First-principles data

Compound & System & Method & Remark & Result \\
\hline
Zn substituting for Ir at the Σ3 (111)[1-10] symmetric tilt grain boundary in CsCl-type IrAl & one solute atom per 0.62 nm² & DFT-PBEsol & not checked against measurements; the fracture surfaces are metastable & Rice-Wang change in work of separation per solute atom, solute at its most stable site on either fracture surface (negative if embrittling) -1.73 eV \\
Si-site Ru at the commensurate MoSi₂(110)/TaN(0001) heterointerface, with tetragonal MoSi₂ and Ta-terminated TaN of WC type & one solute atom per 0.71 nm², matched at 4:9 surface cells, rotated by 0.1°, TaN strained by 2.8% and 2.5% & RPBE & the same calculation in r2SCAN missed its lab check; an idealized interface, with no sites tried inside the TaN; the conductor would break within itself first & change in ideal work of separation per segregant atom, Rice-Wang thermodynamic model, segregant on the MoSi₂ fracture surface (negative if embrittling) -0.12 eV \\
F at the Ir/TaN coincidence phase boundary, (111) plane of Ir against the N-terminated (0001) plane of WC-type TaN & one solute atom per 1.02 nm², matched at 16:13 surface cells, rotated by 13.9°, TaN strained by 2.7% and 2.7% & DFT-PBEsol & the same calculation in r2SCAN missed its lab check; an idealized interface, with no sites tried inside the TaN; the fracture surfaces are metastable & change in ideal work of separation per segregant atom, Rice-Wang thermodynamic model, segregant on the TaN fracture surface (negative if embrittling) -4.27 eV \\
bcc W Σ5 (210)[001] symmetrical tilt grain boundary with P impurity & one solute atom per 0.90 nm² & DFT-PBEsol & only its sign in r2SCAN was checked against measurements; may depend strongly on the coverage & Rice-Wang change in work of separation per solute atom, solute at its most stable site on either fracture surface (negative if embrittling) -1.46 eV \\
palladium at the Σ7 (0001) twist grain boundary in hexagonal close-packed ruthenium & one solute atom per 1.33 nm² & DFT-r2SCAN & only its sign was checked against measurements & Rice-Wang change in work of separation per solute atom, solute at its most stable site on either fracture surface (negative if embrittling) -0.41 eV; solute-induced change in work of separation, with the solute at its most stable site on either fracture surface -0.05 J m-2 \\
substitutional Cu on the Si site at the CoSi₂(111)/3C-SiC(111) coincidence interface (both sides Si-terminated) & one solute atom per 1.10 nm², matched at 9:13 surface cells, rotated by 13.9°, SiC strained by 1.5% and 1.5% & DFT-PBEsol & the same calculation in r2SCAN missed its lab check; an idealized interface, with no sites tried inside the SiC & change in ideal work of separation per segregant atom, Rice-Wang thermodynamic model, segregant on the CoSi₂ fracture surface (negative if embrittling) 0.16 eV \\
Zr-for-Al substitution at the Σ5 (310)[001] STGB of θ-CuAl₂ & one solute atom per 0.91 nm² & DFT-r2SCAN & not checked against measurements & Rice-Wang embrittlement energy per solute atom, signed negative for embrittlers and positive for cohesion enhancers, solute not redistributed after cleavage 0.74 eV; W_sep(segregated) − W_sep(clean), as-cleaved solute position 0.13 J m-2; ΔE_seg,surf vs substitutional site in bulk CuAl₂, as-cleaved solute position, negative if bound 0.11 eV \\
Cl at the coincidence interface of Cu(111) with two sheets of 2H-MoS2 & one solute atom per 1.04 nm², matched at 19:12 surface cells, rotated by 6.6°, MoS2 strained by -0.2% and -0.2% & r2SCAN+rVV10 & the same calculation in r2SCAN missed its lab check; an idealized interface, with no sites tried inside the MoS2 & change in ideal work of separation per segregant atom, Rice-Wang thermodynamic model, segregant on the Cu fracture surface (negative if embrittling) -2.44 eV; change in ideal work of separation per area, solute remaining on the Cu surface -0.37 J m-2 \\
Cr at the coincidence interface of Rh(111) with Ti-terminated TiN(111) & one solute atom per 1.00 nm², matched at 16:13 surface cells, rotated by 13.9°, TiN strained by -0.4% and -0.4% & DFT-r2SCAN & this method missed its lab check; an idealized interface, with no sites tried inside the TiN; the conductor would break within itself first & change in ideal work of separation per segregant atom, Rice-Wang thermodynamic model, segregant on the Rh fracture surface (negative if embrittling) -0.38 eV; change in ideal work of separation per area, solute remaining on the Rh surface -0.06 J m-2 \\
Sn substituting for Si at the (131) twin boundary in C54 TiSi2 & one solute atom per 0.73 nm², with a the shortest axis and c the longest & RPBE & not checked against measurements & Rice-Wang change in work of separation per solute atom, solute at its most stable site on either fracture surface (negative if embrittling) -1.46 eV \\
Zr at the Σ27 (115)[1-10] symmetric tilt grain boundary in fcc Cu & one solute atom per 1.00 nm² & DFT-r2SCAN & only its sign was checked against measurements & Rice-Wang change in work of separation per solute atom, solute at its most stable site on either fracture surface (negative if embrittling) 0.30 eV; solute-induced change in work of separation, with the solute at its most stable site on either fracture surface 0.05 J m-2 \\
Mn on Mo sites at the (211) twin boundary in C11b MoSi₂ & one solute atom per 0.85 nm² & DFT-PBEsol & not checked against measurements & Rice-Wang change in work of separation per solute atom, solute at its most stable site on either fracture surface (negative if embrittling) -0.66 eV \\
Co at the Ir(111)/β-Si₃N₄(0001) coincidence interface & one solute atom per 1.60 nm², matched at 25:3 surface cells, rotated by 30°, Si3N4 strained by 3.2% and 3.2% & DFT-PBEsol & the same calculation in r2SCAN missed its lab check; an idealized interface, with no sites tried inside the Si3N4; the fracture surfaces are metastable & change in ideal work of separation per segregant atom, Rice-Wang thermodynamic model, segregant on the Ir fracture surface (negative if embrittling) 0.14 eV \\
Cr-doped Ir Σ5 (310)[001] symmetric tilt grain boundary (fcc) & one solute atom per 0.94 nm² & RPBE & only its sign in r2SCAN was checked against measurements & Rice-Wang change in work of separation per solute atom, solute at its most stable site on either fracture surface (negative if embrittling) -0.09 eV \\
O solute atom at the [11̄0]-axis Σ3 symmetric tilt CSL boundary on the (112) plane of bcc Ta & one solute atom per 0.80 nm² & DFT-r2SCAN & only its sign was checked against measurements; the host has moments that may be an artifact & Rice-Wang change in work of separation per solute atom, solute at its most stable site on either fracture surface (negative if embrittling) -0.93 eV; solute-induced change in work of separation, with the solute at its most stable site on either fracture surface -0.19 J m-2 \\
O substituting for N at the (10-12) twin boundary in WC-type TaN & one solute atom per 0.69 nm² & RPBE & not checked against measurements & Rice-Wang change in work of separation per solute atom, solute at its most stable site on either fracture surface (negative if embrittling) -1.46 eV \\
Pd-doped Rh Σ5 (210)[001] symmetric tilt grain boundary (fcc) & one solute atom per 0.81 nm² & DFT-r2SCAN & only its sign was checked against measurements; the host has moments that may be an artifact & Rice-Wang change in work of separation per solute atom, solute at its most stable site on either fracture surface (negative if embrittling) -0.38 eV; solute-induced change in work of separation, with the solute at its most stable site on either fracture surface -0.08 J m-2 \\
Mg at the fcc Al Σ13 (510)[001] symmetric tilt boundary & one solute atom per 1.22 nm² & RPBE & only its sign in r2SCAN was checked against measurements & Rice-Wang embrittlement energy per solute atom, signed negative for embrittlers and positive for cohesion enhancers, solute not redistributed after cleavage 0.26 eV \\
W_Ni at the NiAl(110)//Ru(0001) CSL interface & one solute atom per 0.93 nm², matched at 8:15 surface cells, rotated by 30°, Ru strained by -0.2% and -2.2% & DFT-r2SCAN & this method missed its lab check; an idealized interface, with no sites tried inside the Ru; the conductor would break within itself first & change in ideal work of separation per segregant atom, Rice-Wang thermodynamic model, segregant on the NiAl fracture surface (negative if embrittling) 0.85 eV; areal change in work of separation caused by the solute (negative if embrittling), solute on the NiAl fracture surface 0.15 J m-2 \\
Cu_Sc at the Al₃Sc(111)//Ti(0001) CSL interface & one solute atom per 0.87 nm², matched at 1:4 surface cells, rotated by 0°, Ti strained by -1.6% and -1.6% & RPBE & the same calculation in r2SCAN missed its lab check; an idealized interface, with no sites tried inside the Ti; the conductor would break within itself first & change in ideal work of separation per segregant atom, Rice-Wang thermodynamic model, segregant on the Al₃Sc fracture surface (negative if embrittling) 0.69 eV \\
interfacial Ag in the Ru(0001)/bcc-Ta(110) coincidence-lattice supercell & one solute atom per 0.76 nm², matched at 6:5 surface cells, rotated by 19.5°, Ta strained by 0.2% and -1.8% & DFT-PBEsol & the same calculation in r2SCAN missed its lab check; an idealized interface, with no sites tried inside the Ta; the conductor would break within itself first & change in ideal work of separation per segregant atom, Rice-Wang thermodynamic model, segregant on the Ru fracture surface (negative if embrittling) -1.11 eV \\
interstitial O at the tetragonal MoSi₂(110)/N-terminated TiN(111) interface & one solute atom per 0.71 nm², matched at 4:9 surface cells, rotated by 0.1°, TiN strained by 0.9% and 0.6% & DFT-PBEsol & the same calculation in r2SCAN missed its lab check; an idealized interface, with no sites tried inside the TiN; the fracture surfaces are metastable & change in ideal work of separation per segregant atom, Rice-Wang thermodynamic model, segregant on the MoSi₂ fracture surface (negative if embrittling) -2.17 eV \\
Nb solute atom at a CSL interface of Mo(110) and Ti(0001) & one solute atom per 1.05 nm², matched at 15:14 surface cells, rotated by 0.4°, Ti strained by 1.4% and -0.6% & DFT-r2SCAN & this method missed its lab check; an idealized interface, with no sites tried inside the Ti; the partner has distorted; may depend strongly on the coverage; the host has moments that may be an artifact & change in ideal work of separation per segregant atom, Rice-Wang thermodynamic model, segregant on the Ti fracture surface (negative if embrittling) 1.82 eV; change in ideal work of separation per area, solute remaining on the Ti surface 0.28 J m-2 \\
N at the Σ5 (210)[001] symmetric tilt grain boundary in fcc Ag & one solute atom per 0.75 nm² & RPBE & only its sign in r2SCAN was checked against measurements & Rice-Wang change in work of separation per solute atom, solute at its most stable site on either fracture surface (negative if embrittling) -0.17 eV \\